First-principles data

crystal & symmetry & system & method & remark & result & experiment \\
\hline
rubidium pentafluoroantimonate(III) & Cmcm & - & r²SCAN & - & E$_{form}$ -2.83 eV atom⁻¹ & - \\
scheelite-type barium tungsten oxide & I4$_{1}$/a & C2/c before relaxation & LDA & - & average volume per atom 15.9 Å³/atom & - \\
lutetium orthoaluminate & R-3c & - & GGA-PBEsol & without LO-TO splitting & highest-frequency Γ mode without LO–TO splitting 760 cm-1 & - \\
Zr2NbIr & Ama2 & on the lattice of Ta2NbIr & r²SCAN & - & ρ(300 K) 43.8 μΩ·cm & - \\
Nb$_{2}$S (niobium sulfide) & P4/nmm & +2% axial strain in the [110] direction & HSE06+D3(BJ) & - & near-Fermi-level density of states (DOS, window half-width ≈ 0.2 eV) 0.473 states/eV per atom; strain energy 7.103 meV/atom; applied uniaxial stress (σ > 0 for tension) 6.884 GPa & - \\
zinc-blende mercuric selenide & - & (110) biaxial strain, ε = +1% & TPSSh & - & mean biaxial stress (tension positive) 0.705 GPa & - \\
Cu2CdSiS2Te2 & C2 & -2% uniaxial strain along [001] & DD-r2SCANH & - & theoretical E$_{gap}$ 1.78 eV & - \\
Zr-Ti-Au compound Zr$_{2}$TiAu & P4$_{2}$/mmc & - & LDA & - & near-Fermi-level density of states (DOS, window half-width ≈ 0.2 eV) 1.125 states/eV per atom & - \\
La$_{2}$PtGe (lanthanum platinum germanide) & Amm2 & - & PET-OMat-S (machine-learned potential) & without LO-TO splitting & highest-frequency Γ mode without LO–TO splitting 148 cm-1 & - \\
Sc2Se & P-3m1 & - & LDA & doubtful: it includes the strain energy of another functional's geometry & E$_{form}$ -1.06 eV atom⁻¹ & - \\
Ni-Ag-Sn compound NiAg$_{2}$Sn$_{2}$ & P-6m2 & - & HSE12 & - & average volume per atom 19.0 Å³/atom & - \\
CdPb3Se3Te & R3m & - & GGA-PBEsol & - & theoretical E$_{gap}$ 0.85 eV & - \\
Ca-Pd-Sn compound CaPd$_{2}$Sn & R-3m & - & GGA-PBEsol & - & orientationally averaged ρλ figure of merit 10.44 10⁻¹⁶ Ω m²; in-plane ρλ product 8.990 10⁻¹⁶ Ω m²; ρ × λ parallel to the c axis 15.44 10⁻¹⁶ Ω m²; Poisson's ratio (Voigt–Reuss–Hill average) 0.247; longitudinal wave speed c$_{L}$ in a polycrystal 3.469 km/s; v$_{t}$ (polycrystal) 2.011 km/s & - \\
RhNaF₆ & #148 & - & HSE06 & - & largest atomic spin magnetic moment 1.187 μ_B & - \\
Cd$_{2}$SeTe & I-42d & P = 0.5 GPa & HSE06 & - & min. optical phonon freq. at Γ (imag. as negative) 40.66 cm-1 & - \\
Mg$_{3}$ZnO$_{4}$ (magnesium zinc oxide) & Pm-3m & [111] axis strained by -4.5%, remaining dimensions unchanged & MACE-MPA-0 (machine-learned potential) & - & strain energy 20.14 meV/atom; applied uniaxial stress (σ > 0 for tension) -14.86 GPa & - \\
Ti2Hf2CN3 & Imm2 & on the lattice of Ti2Nb2CN3 & OFR2 & - & near-Fermi-level density of states (DOS, window half-width ≈ 0.2 eV) 0.312 states/eV per atom & - \\
Zn$_{4}$HgSe$_{2}$Te$_{3}$ & R3m & - & r²SCAN & without LO-TO splitting & highest-frequency Γ mode without LO–TO splitting 228 cm-1 & - \\
high-pressure clinoenstatite (MgSiO3) & C2/c & at 8 GPa & DD-PBE0 & - & theoretical direct gap E$_{g}$,dir 8.981 eV & MgSiO3 (enstatite, Pbca) at ambient pressure: band gap = 8.8 eV (300 K, normal-incidence specular reflectance) \\
KNaAg2C4N4 & P2/m & - & PET-OMAD-S (machine-learned potential) & - & v$_{t}$ (polycrystal) 1.706 km/s; Debye temperature from elastic constants 208.5 K & - \\
InYO$_{2}$ (indium yttrium oxide) & P6$_{3}$/mmc & lattice fixed to that of InBiO$_{2}$ & r²SCAN & - & mean NN distance 2.263 Å; average of the 2 shortest interatomic distances from the Y site 2.312 Å & - \\
Ag$_{2}$Mg$_{2}$Sr$_{2}$Si$_{3}$Ge & C2 & - & HSE03 & - & average volume per atom 21.5 Å³/atom & - \\
Nb2TiSiC4 & P3m1 & - & GGA-PBEsol & - & B$_{0}$ 188 GPa & - \\
NaScO2 & I-42d & - & HISS & - & theoretical direct gap E$_{g}$,dir 6.324 eV & - \\